Calculated properties

monoclinic Nb3RuCN3 in Pm (using the Mo3RuCN3 cell parameters) was studied in AM05, where its electronic DOS in a window of about ±0.2 eV centered on the Fermi energy equals 0.367 states/eV per atom. Within DFT (LDA), tetragonal MgSn8 in I4/mmm (using the MgIn8 cell parameters) (remark: doubtful) is found to have an electronic DOS in a window of about ±0.2 eV centered on the Fermi energy of 0.517 states/eV per atom. LaRh2AsP in I4mm was studied in SCAN, where its electronic DOS in a window of about ±0.2 eV centered on the Fermi energy equals 0.711 states/eV per atom. hexagonal CrSnO2 in P6_3/mmc was studied in DFT-HSE06, where its electronic DOS in a window of about ±0.2 eV centered on the Fermi energy equals 0.083 states/eV per atom, its spin polarization ratio near the Fermi energy equals 0.44 % and its largest on-site spin moment equals 2.661 μ_B. Within DFT-PBEsol, tetragonal ScPdAg in I4mm is found to have an electronic DOS in a window of about ±0.2 eV centered on the Fermi energy of 0.599 states/eV per atom, an average Fermi velocity of 4.275 10⁵ m/s, a VRH shear modulus G of 37.16 GPa, a Young's modulus (Voigt–Reuss–Hill average) of 101.1 GPa, a C11 of 140.4 GPa and a C12 of 123.1 GPa. tetragonal Cd4S3Se in I4/mmm (ε = +2% along [100], all other strain components zero) was studied in DFT-PBEsol, where its electronic DOS in a window of about ±0.2 eV centered on the Fermi energy equals 0.178 states/eV per atom, its energy difference ΔE with respect to the unstrained lattice equals 3.184 meV/atom and its stress along the uniaxial loading direction (positive for tension) equals 2.414 GPa. Within HISS+SOC, TiNbWAl in P4mm is found to have an electronic DOS in a window of about ±0.2 eV centered on the Fermi energy of 0.287 states/eV per atom, an average Fermi velocity of 3.990 10⁵ m/s, a VRH shear modulus G of 85.44 GPa, a Young's modulus (Voigt–Reuss–Hill average) of 222.0 GPa, a C11 of 301.5 GPa and a C12 of 144.3 GPa. Within DFT-r2SCAN, Sn3Si7 in I-4m2 (at 0.5 GPa) is found to have an electronic DOS in a window of about ±0.2 eV centered on the Fermi energy of 0.116 states/eV per atom. Sn3Pb2Si3 in P3m1 (on the lattice of Sn3Ge2Si3) was studied in DFT-PBEsol, where its electronic DOS in a window of about ±0.2 eV centered on the Fermi energy equals 0.144 states/eV per atom. tetragonal PdNi2Al in P4/mmm (under 7.5 GPa pressure) was studied in HSE12 (remark: doubtful: the cell isn't fully relaxed), where its electronic DOS in a window of about ±0.2 eV centered on the Fermi energy equals 0.209 states/eV per atom, its spin polarization ratio near the Fermi energy equals -23.01 % and its largest on-site spin moment equals 0.549 μ_B. tetragonal ScZrBi in P4/nmm was studied in DFT-PBEsol, where its electronic DOS in a window of about ±0.2 eV centered on the Fermi energy equals 0.920 states/eV per atom, its VRH shear modulus G equals 29.10 GPa, its Young's modulus (Voigt–Reuss–Hill average) equals 78.24 GPa, its C11 equals 97.16 GPa, its C12 equals 75.83 GPa and its C13 equals 65.56 GPa. tetragonal SrAuGa3 in I4mm was studied in DFT-PBEsol, where its electronic DOS in a window of about ±0.2 eV centered on the Fermi energy equals 0.342 states/eV per atom, its VRH shear modulus G equals 31.74 GPa, its Young's modulus (Voigt–Reuss–Hill average) equals 82.58 GPa, its C11 equals 106.7 GPa, its C12 equals 34.96 GPa and its C13 equals 57.71 GPa. rhombohedral Pb4Ge3Sn in R3m was studied in DFT-PBEsol, where its electronic DOS in a window of about ±0.2 eV centered on the Fermi energy equals 0.184 states/eV per atom, its VRH shear modulus G equals 15.63 GPa, its Young's modulus (Voigt–Reuss–Hill average) equals 41.49 GPa, its C11 equals 61.93 GPa, its C12 equals 24.98 GPa and its C13 equals 30.33 GPa. Within PBEsol+SOC, hexagonal Mo3Co2Ni in P-6m2 is found to have an electronic DOS in a window of about ±0.2 eV centered on the Fermi energy of 1.037 states/eV per atom, a largest on-site spin moment of 0.525 μ_B and a largest single-atom μ_orb (magnitude) of 0.040 μ_B. Within vdW-DF-C09, VW2CN2 in C2 (at 15 GPa) is found to have an electronic DOS in a window of about ±0.2 eV centered on the Fermi energy of 0.331 states/eV per atom. Within SCAN, tetragonal niobium subnitride in P4_2/mnm is found to have an electronic DOS in a window of about ±0.2 eV centered on the Fermi energy of 0.690 states/eV per atom. Ni2InAuSn2 in P-4m2 was studied in DFT-PBEsol, where its electronic DOS in a window of about ±0.2 eV centered on the Fermi energy equals 0.477 states/eV per atom. rhombohedral Ag5Pb in R32 was studied in AM05, where its electronic DOS in a window of about ±0.2 eV centered on the Fermi energy equals 0.269 states/eV per atom. Within TM, tetragonal Pt5InSi in P4/mmm is found to have an electronic DOS in a window of about ±0.2 eV centered on the Fermi energy of 0.445 states/eV per atom. Within DFT-PBEsol, WMnMoAl in F-43m is found to have an electronic DOS in a window of about ±0.2 eV centered on the Fermi energy of 0.844 states/eV per atom, an average Fermi velocity of 2.801 10⁵ m/s, a spin polarization ratio near the Fermi energy of -40.64 %, a VRH shear modulus G of 90.91 GPa, a Young's modulus (Voigt–Reuss–Hill average) of 239.5 GPa and a C11 of 307.7 GPa. tetragonal WFe2Ni in P4/mmm (under 5 GPa pressure) was studied in WC, where its electronic DOS in a window of about ±0.2 eV centered on the Fermi energy equals 0.762 states/eV per atom, its average Fermi velocity equals 2.789 10⁵ m/s, its spin polarization ratio near the Fermi energy equals -41.18 % and its largest on-site spin moment equals 1.065 μ_B. Within DFT-HSE06, hexagonal ZrPdP in P-62m is found to have an electronic DOS in a window of about ±0.2 eV centered on the Fermi energy of 0.566 states/eV per atom. monoclinic Sn5GeSi3C in Cm (-4.5% (001) biaxial strain) was studied in SOGGA, where its electronic DOS in a window of about ±0.2 eV centered on the Fermi energy equals 0.112 states/eV per atom, its energy difference ΔE with respect to the unstrained lattice equals 36.84 meV/atom and its avg. in-plane stress (+ = tension) equals -5.367 GPa. Within SCAN, tetragonal Ni2STe in P-4m2 (using the Cu2STe cell parameters) is found to have an electronic DOS in a window of about ±0.2 eV centered on the Fermi energy of 1.127 states/eV per atom and an average Fermi velocity of 3.626 10⁵ m/s.